Computed values

triclinic MoO(SO4) (space group P-1) | r²SCAN+U | bulk modulus: 66 GPa
monoclinic BaBiO(BO3) (space group C2/m) | DFT (r2SCAN) | mean Bader charge (Ba): 1.66 e | mean Bader charge (Bi): 1.78 e | mean Bader charge (B): 2.39 e | mean Bader charge (O): -1.46 e
rhombohedral Na3Tl3SnCl8 (space group R-3m), 119Sn Mössbauer spectrum | r²SCAN+rVV10 | isomer shift against CaSnO3 or SnO2 (Sn): 4.39 mm/s | quadrupole splitting (Sn): -0.08 mm/s | field gradient Vzz (Sn): 1.01 ×10²¹ V/m² | field gradient's asymmetry (Sn): 0.00
V3Cr8Al (space group P3m1) | DFT (r2SCAN) | resistivity times mean free path along worst axis: 29.0 ×10⁻¹⁶ Ω m²